CuSiPSe (R3m, rhombohedral) by r2SCAN+rVV10 → calculated band gap 0.00 eV
mercury cadmium iron oxide (Hg11Cd12FeO24) (C2/m, monoclinic) by r2SCANh → calculated band gap 1.37 eV